Computed values

Calculations on monoclinic (P21/c) Hf0.5Zr0.5O2 with La on 12.5% of the cation sites and compensating vacancies on 3.12% of the O sites (clamped to the polar phase's (001) plane at 0% biaxial strain, in its own lowest orientation, one quasi-random Hf14Zr14La4O62 cell) with PBEsol (remark: not checked against measurements) yield a mean static permittivity (at fixed strain) of 20.3, a static permittivity normal to the film (at fixed strain, with its long axis along the film's normal and its twofold axis in the film's plane) of 17.7, a mean optical permittivity of 5.06, a lowest principal static permittivity (at fixed strain) of 17.6, a middle principal static permittivity (at fixed strain) of 21.3 and a highest principal static permittivity (at fixed strain) of 22.2.
With LDA, we obtain for CaTiO3 perovskite ((110) film clamped to the lattice of SrRuO3, space group Pna21, pseudocubic axes a ≤ b, single domain at 0 K and fixed strain) (remark: the same calculation in r2SCAN+rVV10 missed its lab check; the cell is polar, so this may be a frozen ferroelectric's response; r2SCAN+rVV10 overestimates undoped CaTiO3's permittivity) a mean static permittivity of 119, a static permittivity normal to the film of 139, a static permittivity along a of 143, a static permittivity along b of 143 and a static permittivity along c of 71.4.
Calculations on the polar Pca2₁ phase of Hf0.75Zr0.25O2 with 3.12 cat.% Sr and compensating vacancies on 1.56% of O sites (stress-free, one quasi-random Hf23Zr8SrO63 cell) with r2SCAN yield a mean static permittivity (at fixed strain) of 22.7, a static permittivity along the long axis a (at fixed strain) of 20.2, a static permittivity along b (at fixed strain) of 24.0 and a static permittivity along the polar axis c (at fixed strain) of 24.0.
Calculations on rocksalt MgO with 3 Mg replaced by Be in a supercell of 16 formula units (one quasi-random cell, stress-free, space group P1, pseudocubic axes a ≤ b ≤ c, single domain at 0 K and fixed strain) with PBEsol (remark: the same calculation in r2SCAN+rVV10 missed its lab check; r2SCAN+rVV10 misses the rise in permittivity seen in real (Be,Mg)O films) yield a mean static permittivity of 10.2, a static permittivity along a of 10.2, a static permittivity along b of 10.8 and a static permittivity along c of 9.74.
Calculations on ZrO2 in the tetragonal P42/nmc structure with Y replacing 6.25% of the cations, charge-balanced by vacancies on 1.56% of the O sites (stress-free, one quasi-random Zr30Y2O63 cell) with r2SCAN (remark: the same calculation in r2SCAN+rVV10 missed its lab check) yield a mean static permittivity (at fixed strain) of 46.6, a lowest principal static permittivity (at fixed strain) of 20.6, a middle principal static permittivity (at fixed strain) of 57.8 and a highest principal static permittivity (at fixed strain) of 61.3.
With LDA, we obtain for monoclinic P21/c ZrO2 co-doped with Gd (12.5%) and Ta (12.5%) on the cation sublattice (stress-free, one quasi-random Zr24Gd4Ta4O64 cell) a mean static permittivity (at fixed strain) of 20.3, a lowest principal static permittivity (at fixed strain) of 16.2, a middle principal static permittivity (at fixed strain) of 21.3 and a highest principal static permittivity (at fixed strain) of 23.5.
Calculations on t-phase HfO2 (P42/nmc) doped with 6.25% V (cation-site basis) and 3.12% N (anion-site basis) (stress-free, one quasi-random Hf30V2O62N2 cell) with LDA (remark: the same calculation in r2SCAN+rVV10 missed its lab check; the tetragonal cell is distorted, and is tetragonal only on average; functionals disagree widely) yield a mean static permittivity (at fixed strain) of 62.5, a lowest principal static permittivity (at fixed strain) of 22.2, a middle principal static permittivity (at fixed strain) of 64.8 and a highest principal static permittivity (at fixed strain) of 100.5.
With LDA, we obtain for vacancy-compensated Ga-doped Hf0.5Zr0.5O2 (monoclinic, P21/c) with 12.5% Ga on cation sites and 3.12% vacancies on O sites (clamped to the polar phase's (001) plane at +2% biaxial strain, in its own lowest orientation, one quasi-random Hf14Zr14Ga4O62 cell) (remark: not checked against measurements) a mean static permittivity (at fixed strain) of 17.9, a static permittivity normal to the film (at fixed strain, with its long axis in the film's plane and its twofold axis in the film's plane) of 19.9, a mean optical permittivity of 4.98, a lowest principal static permittivity (at fixed strain) of 15.9, a middle principal static permittivity (at fixed strain) of 17.9 and a highest principal static permittivity (at fixed strain) of 19.9.
Calculations on the polar Pca2₁ phase of HfO2 with 6.25 cat.% Mn and compensating vacancies on 3.12% of O sites (stress-free, one quasi-random Hf30Mn2O62 cell) with LDA yield a mean static permittivity (at fixed strain) of 21.0, a static permittivity along the long axis a (at fixed strain) of 18.8, a static permittivity along b (at fixed strain) of 22.2 and a static permittivity along the polar axis c (at fixed strain) of 22.1.
With r2SCAN+rVV10 with PBEsol's Born charges and ε∞, we obtain for TiO2 (anatase, 8 f.u.) with Ti partially replaced by 4 Sc and 4 Ta (lowest arrangement found, stress-free, space group P2/c, the ideal anatase cell's axes a ≤ b, single domain at 0 K and fixed strain) (remark: this method missed its lab check) a mean static permittivity of 15.0, a static permittivity along a of 15.7, a static permittivity along b of 15.7 and a static permittivity along c of 13.7.
With PBEsol, we obtain for rock-salt MgO with 1 Be for Mg in 16 formula units ((001) film at 0% biaxial strain, space group R3m, pseudocubic axes a ≤ b, single domain at 0 K and fixed strain) (remark: the same calculation in r2SCAN+rVV10 missed its lab check; r2SCAN+rVV10 misses the rise in permittivity seen in real (Be,Mg)O films) a mean static permittivity of 10.5, a static permittivity normal to the film of 10.5, a static permittivity along a of 10.5, a static permittivity along b of 10.5 and a static permittivity along c of 10.5.
With LDA, we obtain for the polar Pca2₁ phase of ZrO2 with 12.5 cat.% Sc and compensating vacancies on 3.12% of O sites (stress-free, one quasi-random Zr28Sc4O62 cell) (remark: the polar phase is strongly distorted) a mean static permittivity (at fixed strain) of 38.8, a static permittivity along the long axis a (at fixed strain) of 22.5, a static permittivity along b (at fixed strain) of 30.5 and a static permittivity along the polar axis c (at fixed strain) of 63.5.
Calculations on tetragonal (P42/nmc) Hf0.5Zr0.5O2 with Sr on 9.38% of the cation sites and compensating vacancies on 4.69% of the O sites (stress-free, one quasi-random Zr15Hf14Sr3O61 cell) with r2SCAN+rVV10 (remark: this method missed its lab check; the tetragonal cell is distorted, and is tetragonal only on average; the cell is held, and may deform if free; nearer to cubic than to tetragonal) yield a mean static permittivity (at fixed strain) of 40.0, a lowest principal static permittivity (at fixed strain) of 25.9, a middle principal static permittivity (at fixed strain) of 32.4 and a highest principal static permittivity (at fixed strain) of 61.6.
Calculations on Ti-doped tetragonal ZrO2 (P42/nmc) with 6.25% of the cation sites substituted (clamped to the polar phase's (111) plane at +1% biaxial strain, in its own lowest orientation, one quasi-random Zr30Ti2O64 cell) with r2SCAN (remark: the same calculation in r2SCAN+rVV10 missed its lab check; the tetragonal cell is distorted, and is tetragonal only on average) yield a mean static permittivity (at fixed strain) of 53.6, a static permittivity normal to the film (at fixed strain, with its fourfold axis at about 55° to the film's normal) of 41.4, a lowest principal static permittivity (at fixed strain) of 18.5, a middle principal static permittivity (at fixed strain) of 52.9 and a highest principal static permittivity (at fixed strain) of 89.5.
Calculations on the tetragonal P42/nmc phase of ZrO2 with Al (6.25% of cation sites) and Y (6.25% of cation sites), charge-balanced by vacancies on 3.12% of the O sublattice (stress-free, one quasi-random Zr28Al2Y2O62 cell) with r2SCAN+rVV10 (remark: this method missed its lab check) yield a mean static permittivity (at fixed strain) of 32.5, a lowest principal static permittivity (at fixed strain) of 26.0, a middle principal static permittivity (at fixed strain) of 33.1 and a highest principal static permittivity (at fixed strain) of 38.3.
Calculations on m-HfO2 (space group P21/c) with substitutional Gd at 3.12% and Sc at 3.12% of cation sites plus charge-compensating vacancies at 1.56% of O sites (stress-free, one quasi-random Hf30GdScO63 cell) with r2SCAN yield a mean static permittivity (at fixed strain) of 17.5, a lowest principal static permittivity (at fixed strain) of 14.7, a middle principal static permittivity (at fixed strain) of 18.2 and a highest principal static permittivity (at fixed strain) of 19.6.
With LDA, we obtain for polar orthorhombic (Pca21) Hf0.5Zr0.5O2 with Ba on 9.38% of the cation sites and compensating vacancies on 4.69% of the O sites (stress-free, one quasi-random Zr15Hf14Ba3O61 cell) (remark: a more distorted form of the stress-free polar phase is lower) a mean static permittivity (at fixed strain) of 29.1, a static permittivity along the long axis a (at fixed strain) of 23.1, a static permittivity along b (at fixed strain) of 24.7 and a static permittivity along the polar axis c (at fixed strain) of 39.3.
With PBEsol, we obtain for Y-doped polar orthorhombic (Pca2_1) HfO2 with Y on 6.25% of cation sites, compensating vacancies on 1.56% and uncompensated vacancies on 3.12% of the O sites (stress-free, one quasi-random Hf30Y2O61 cell) (remark: not checked against measurements; an electronic state is unsure) a mean static permittivity (at fixed strain) of 22.4, a mean optical permittivity of 5.53, a static permittivity along the long axis a (at fixed strain) of 20.2, a static permittivity along b (at fixed strain) of 24.0 and a static permittivity along the polar axis c (at fixed strain) of 22.9.
Calculations on TiO2 (anatase, 16 f.u.) with 1 of the Ti sites occupied by Sr and 1 of the O sites vacant (lowest arrangement found, stress-free, space group Pm, the ideal anatase cell's axes a ≤ b, single domain at 0 K and fixed strain) with PBEsol (remark: the same calculation in r2SCAN+rVV10 missed its lab check; the cell is polar, so this may be a frozen ferroelectric's response) yield a mean static permittivity of 46.6, a static permittivity along a of 40.4, a static permittivity along b of 75.0 and a static permittivity along c of 24.3.
Calculations on TiO2 (anatase, 24 f.u.) with 2 of the Ti sites occupied by In and 1 of the O sites vacant (lowest arrangement found, stress-free, space group Pmm2, the ideal anatase cell's axes a ≤ b, single domain at 0 K and fixed strain) with LDA (remark: the same calculation in r2SCAN+rVV10 missed its lab check) yield a mean static permittivity of 41.9, a static permittivity along a of 57.7, a static permittivity along b of 44.3 and a static permittivity along c of 23.7.
With LDA, we obtain for Ruddlesden-Popper Sr3Ti2O7 in which La occupies 1 of the Sr sites and Al occupies 1 of the Ti sites in each 2-formula-unit cell (lowest arrangement found, stress-free, space group Pm, the ideal Ruddlesden-Popper cell's axes a ≤ b, single domain at 0 K and fixed strain) (remark: the same calculation in r2SCAN+rVV10 missed its lab check; a very soft mode makes the permittivity uncertain along one axis; functionals disagree on whether it's polar; its symmetry isn't settled) a mean static permittivity of 79.3, a static permittivity along a of 105, a static permittivity along b of 105 and a static permittivity along c of 28.4.
Calculations on P21/c Hf0.5Zr0.5O2 (clamped to the polar phase's (001) plane at -1% biaxial strain, in its own lowest orientation, one quasi-random Hf16Zr16O64 cell) with LDA (remark: not checked against measurements) yield a mean static permittivity (at fixed strain) of 18.0, a static permittivity normal to the film (at fixed strain, with its long axis along the film's normal and its twofold axis in the film's plane) of 15.0, a mean optical permittivity of 5.17, a lowest principal static permittivity (at fixed strain) of 14.8, a middle principal static permittivity (at fixed strain) of 18.9 and a highest principal static permittivity (at fixed strain) of 20.2.
Calculations on P21/c HfO2 (clamped to the polar phase's (011) plane at +2% biaxial strain, in its own lowest orientation) with PBEsol (remark: not checked against measurements) yield a mean static permittivity (at fixed strain) of 19.9, a static permittivity normal to the film (at fixed strain, with its long axis at about 45° to the film's normal, its twofold axis in the film's plane and the normal within its obtuse angle) of 21.4, a mean optical permittivity of 5.19, a lowest principal static permittivity (at fixed strain) of 17.2, a middle principal static permittivity (at fixed strain) of 20.9 and a highest principal static permittivity (at fixed strain) of 21.7.
With PBEsol, we obtain for perovskite KTaO3 ((001) film at +1% biaxial strain, space group Amm2, pseudocubic axes a ≤ b, single domain at 0 K and fixed strain) (remark: the same calculation in r2SCAN+rVV10 missed its lab check; the cell is polar, so this may be a frozen ferroelectric's response; the soft mode is very sensitive to the pseudopotentials) a mean static permittivity of 97.0, a static permittivity normal to the film of 93.5, a static permittivity along a of 98.7, a static permittivity along b of 98.8 and a static permittivity along c of 93.5.